DFT results

| Formula | Symmetry | System | Theory | Remark | Result |
|---|---|---|---|---|---|
| In4Al2AsSb5 | P3m1 | +1% biaxial strain in the (0001) plane | PBEsol | without LO-TO splitting | highest Γ-point phonon frequency 309 cm⁻¹ |
| ordered Ga0.75Al0.25P0.5As0.5 | P3m1 | - | r²SCAN | - | minimum optical phonon frequency ω_min at the Γ point (imaginary modes negative) 53.97 cm⁻¹; mean clamped-ion dielectric constant 9.489; long-wavelength index of refraction (isotropic average) 3.080 |